DFT results

| crystal | symmetry | functional | result |
|---|---|---|---|
| Li4SrAs2 | R-3m | r2SCAN meta-GGA | density of states effective mass for electrons 1.2 m0; effective density of states in the conduction band at 300 K 3.5e+19 cm^-3; energy distance from the lowest conduction band to the next 1.08 eV; effective mass of holes 0.55 m0; density of states effective mass of holes 1.2 m0; VB effective density of states at 300 K 3.2e+19 cm^-3 |
| Cs2N2Br | C2/m | r²SCAN+rVV10 | density of states effective mass for electrons 4.6 m0; effective density of states in the conduction band at 300 K 2.5e+20 cm^-3; CB1–CB2 separation within the CBM spin channel 0.12 eV; effective mass of holes 2.0 m0; density of states effective mass of holes 4.3 m0; VB effective density of states at 300 K 2.2e+20 cm^-3 |
| CsVBr3 | P6_3/mmc | r²SCAN+U+rVV10 | density of states effective mass for electrons 4.4 m0; effective density of states in the conduction band at 300 K 2.3e+20 cm^-3; CB1–CB2 separation within the CBM spin channel 0.00 eV; effective mass of holes 8.0 m0; density of states effective mass of holes 13 m0; VB effective density of states at 300 K 1.2e+21 cm^-3 |
| C8H9N3 | P21/c | r²SCAN+rVV10 | density of states effective mass for electrons 5.7 m0; effective density of states in the conduction band at 300 K 3.4e+20 cm^-3; energy distance from the lowest conduction band to the next 0.00 eV; effective mass of holes 12 m0; density of states effective mass of holes 12 m0; VB effective density of states at 300 K 1e+21 cm^-3 |
| Rb7EuFe6O2(PO4)8 | P-1 | r²SCAN+U | density of states effective mass for electrons 11 m0; effective density of states in the conduction band at 300 K 9.2e+20 cm^-3; CB1–CB2 separation within the CBM spin channel 2.34 eV; energy offset to the CBM of the other spin channel 2.08 eV; density of states effective mass of holes 10 m0; VB effective density of states at 300 K 7.9e+20 cm^-3 |
| strontium orthogermanate | Fddd | r2SCAN meta-GGA | density of states effective mass for electrons 0.41 m0; effective density of states in the conduction band at 300 K 6.6e+18 cm^-3; energy distance from the lowest conduction band to the next 1.48 eV; effective mass of holes 3.0 m0; density of states effective mass of holes 6.1 m0; VB effective density of states at 300 K 3.8e+20 cm^-3 |
| Y(SeO3)F | P-1 | r2SCAN meta-GGA | density of states effective mass for electrons 3.3 m0; effective density of states in the conduction band at 300 K 1.5e+20 cm^-3; energy distance from the lowest conduction band to the next 0.47 eV; effective mass of holes 2.4 m0; density of states effective mass of holes 4.2 m0; VB effective density of states at 300 K 2.1e+20 cm^-3 |
| C10H22Cl4N2Pt | P21/c | r²SCAN+rVV10 | density of states effective mass for electrons 6.3 m0; effective density of states in the conduction band at 300 K 4e+20 cm^-3; energy distance from the lowest conduction band to the next 0.02 eV; density of states effective mass of holes 18 m0; VB effective density of states at 300 K 1.8e+21 cm^-3; energy separation between the two highest valence bands 0.00 eV |
| Ca3FeN3 | Cmcm | r2SCAN meta-GGA | density of states effective mass for electrons 7.6 m0; effective density of states in the conduction band at 300 K 5.3e+20 cm^-3; CB1–CB2 separation within the CBM spin channel 0.00 eV; effective mass of holes 1.7 m0; density of states effective mass of holes 3.2 m0; VB effective density of states at 300 K 1.5e+20 cm^-3 |
| BaLaAgTe2Se | Cmcm | r²SCAN+rVV10 | density of states effective mass for electrons 0.63 m0; effective density of states in the conduction band at 300 K 1.2e+19 cm^-3; energy distance from the lowest conduction band to the next 0.31 eV; effective mass of holes 0.78 m0; density of states effective mass of holes 1.1 m0; VB effective density of states at 300 K 2.8e+19 cm^-3 |
| ordered Ba0.5Sr0.5S | R-3m | r²SCAN+rVV10 | density of states effective mass for electrons 1.1 m0; effective density of states in the conduction band at 300 K 2.7e+19 cm^-3; energy distance from the lowest conduction band to the next 2.88 eV; effective mass of holes 0.96 m0; density of states effective mass of holes 1.7 m0; VB effective density of states at 300 K 5.7e+19 cm^-3 |
| RbBiGeS4 | P2_1/c | r²SCAN+rVV10 | density of states effective mass for electrons 0.83 m0; effective density of states in the conduction band at 300 K 1.9e+19 cm^-3; energy distance from the lowest conduction band to the next 0.00 eV; effective mass of holes 2.4 m0; density of states effective mass of holes 5.9 m0; VB effective density of states at 300 K 3.6e+20 cm^-3 |
| Ra2OCl2 | Ibam | r²SCAN+rVV10 | density of states effective mass for electrons 0.37 m0; effective density of states in the conduction band at 300 K 5.6e+18 cm^-3; energy distance from the lowest conduction band to the next 1.06 eV; effective mass of holes 6.0 m0; density of states effective mass of holes 16 m0; VB effective density of states at 300 K 1.7e+21 cm^-3 |
| NaZnAsO4·2H2O | P-1 | r2SCAN meta-GGA | density of states effective mass for electrons 0.47 m0; effective density of states in the conduction band at 300 K 8.2e+18 cm^-3; energy distance from the lowest conduction band to the next 2.27 eV; effective mass of holes 17 m0; density of states effective mass of holes 15 m0; VB effective density of states at 300 K 1.5e+21 cm^-3 |
| Li4MnWO6 | C2 | r²SCAN+U | density of states effective mass for electrons 3.2 m0; effective density of states in the conduction band at 300 K 1.4e+20 cm^-3; CB1–CB2 separation within the CBM spin channel 0.20 eV; energy offset to the CBM of the other spin channel 0.02 eV; effective mass of holes 10 m0; density of states effective mass of holes 8.9 m0 |
| Li2BaGeTeS3 | Cm | r²SCAN+rVV10 | density of states effective mass for electrons 0.44 m0; effective density of states in the conduction band at 300 K 7.4e+18 cm^-3; energy distance from the lowest conduction band to the next 2.16 eV; effective mass of holes 0.98 m0; density of states effective mass of holes 1.1 m0; VB effective density of states at 300 K 2.7e+19 cm^-3 |
| RbSb(AsO4)2 | P-3 | r2SCAN meta-GGA | density of states effective mass for electrons 0.63 m0; effective density of states in the conduction band at 300 K 1.3e+19 cm^-3; energy distance from the lowest conduction band to the next 2.18 eV; effective mass of holes 4.0 m0; density of states effective mass of holes 6.8 m0; VB effective density of states at 300 K 4.5e+20 cm^-3 |
| Rb2Au(HF2)F4 | I4/mmm | r2SCAN meta-GGA | density of states effective mass for electrons 12 m0; effective density of states in the conduction band at 300 K 9.8e+20 cm^-3; energy distance from the lowest conduction band to the next 3.37 eV; effective mass of holes 1.3 m0; density of states effective mass of holes 13 m0; VB effective density of states at 300 K 1.1e+21 cm^-3 |
| Rb3AlP2 | Ibam | r²SCAN+rVV10 | density of states effective mass for electrons 0.25 m0; effective density of states in the conduction band at 300 K 3.1e+18 cm^-3; energy distance from the lowest conduction band to the next 1.13 eV; effective mass of holes 0.97 m0; density of states effective mass of holes 1.3 m0; VB effective density of states at 300 K 3.8e+19 cm^-3 |
| CsLiPtBr6 | P312 | r²SCAN+rVV10 | density of states effective mass for electrons 11 m0; effective density of states in the conduction band at 300 K 9.3e+20 cm^-3; energy distance from the lowest conduction band to the next 0.03 eV; effective mass of holes 8.6 m0; density of states effective mass of holes 10 m0; VB effective density of states at 300 K 8.2e+20 cm^-3 |
| K3MnO3Se | R3c | r2SCAN meta-GGA | density of states effective mass for electrons 19 m0; effective density of states in the conduction band at 300 K 2.1e+21 cm^-3; CB1–CB2 separation within the CBM spin channel 0.37 eV; effective mass of holes 33 m0; density of states effective mass of holes 22 m0; VB effective density of states at 300 K 2.6e+21 cm^-3 |
| KSrYCl6 | P-31c | r²SCAN+rVV10 | density of states effective mass for electrons 6.9 m0; effective density of states in the conduction band at 300 K 4.6e+20 cm^-3; energy distance from the lowest conduction band to the next 0.00 eV; effective mass of holes 5.1 m0; density of states effective mass of holes 8.2 m0; VB effective density of states at 300 K 5.8e+20 cm^-3 |
| BaSrMnS3 | Pnma | r²SCAN+rVV10 | density of states effective mass for electrons 0.64 m0; effective density of states in the conduction band at 300 K 1.3e+19 cm^-3; CB1–CB2 separation within the CBM spin channel 0.14 eV; effective mass of holes 9.8 m0; density of states effective mass of holes 7.0 m0; VB effective density of states at 300 K 4.7e+20 cm^-3 |
| Rb3Ga2F9 | P6_3/mmc | r2SCAN meta-GGA | density of states effective mass for electrons 0.60 m0; effective density of states in the conduction band at 300 K 1.2e+19 cm^-3; energy distance from the lowest conduction band to the next 0.39 eV; effective mass of holes 12 m0; density of states effective mass of holes 23 m0; VB effective density of states at 300 K 2.8e+21 cm^-3 |
| ordered Cs0.8K0.2I | I4/mmm | r²SCAN+rVV10 | density of states effective mass for electrons 0.35 m0; effective density of states in the conduction band at 300 K 5.3e+18 cm^-3; energy distance from the lowest conduction band to the next 0.18 eV; effective mass of holes 4.0 m0; density of states effective mass of holes 7.4 m0; VB effective density of states at 300 K 5e+20 cm^-3 |
| KLaZrO4 | P-421m | r2SCAN meta-GGA | density of states effective mass for electrons 1.5 m0; effective density of states in the conduction band at 300 K 4.6e+19 cm^-3; energy distance from the lowest conduction band to the next 0.08 eV; effective mass of holes 15 m0; density of states effective mass of holes 16 m0; VB effective density of states at 300 K 1.6e+21 cm^-3 |
| Rb2KLaCl6 | P2_1/c | r²SCAN+rVV10 | density of states effective mass for electrons 37 m0; effective density of states in the conduction band at 300 K 5.6e+21 cm^-3; energy distance from the lowest conduction band to the next 0.00 eV; effective mass of holes 15 m0; density of states effective mass of holes 16 m0; VB effective density of states at 300 K 1.6e+21 cm^-3 |
| C10H13Cl2NO4 | P-1 | r²SCAN+rVV10 | density of states effective mass for electrons 9.8 m0; effective density of states in the conduction band at 300 K 7.7e+20 cm^-3; energy distance from the lowest conduction band to the next 0.01 eV; effective mass of holes 5.1 m0; density of states effective mass of holes 4.9 m0; VB effective density of states at 300 K 2.8e+20 cm^-3 |
| CeFeBr6 | P-31m | r²SCAN+U+rVV10 | density of states effective mass for electrons 20 m0; effective density of states in the conduction band at 300 K 2.2e+21 cm^-3; CB1–CB2 separation within the CBM spin channel 0.04 eV; effective mass of holes 11 m0; density of states effective mass of holes 11 m0; VB effective density of states at 300 K 9.1e+20 cm^-3 |
| Ga2VBr2Cl6 | P-3 | r²SCAN+U+rVV10 | density of states effective mass for electrons 10 m0; effective density of states in the conduction band at 300 K 8.3e+20 cm^-3; CB1–CB2 separation within the CBM spin channel 0.00 eV; density of states effective mass of holes 18 m0; VB effective density of states at 300 K 1.9e+21 cm^-3; valence-band separation E_v1 − E_v2 within the VBM spin channel 0.06 eV |
| LiNbRhIn | F-43m | r2SCAN meta-GGA | density of states effective mass for electrons 0.93 m0; effective density of states in the conduction band at 300 K 2.2e+19 cm^-3; energy distance from the lowest conduction band to the next 0.22 eV; effective mass of holes 0.34 m0; density of states effective mass of holes 1.2 m0; VB effective density of states at 300 K 3.3e+19 cm^-3 |
| C12H16Cl2O3S | P-1 | r²SCAN+rVV10 | density of states effective mass for electrons 2.8 m0; effective density of states in the conduction band at 300 K 1.1e+20 cm^-3; energy distance from the lowest conduction band to the next 0.29 eV; effective mass of holes 16 m0; density of states effective mass of holes 9.2 m0; VB effective density of states at 300 K 7e+20 cm^-3 |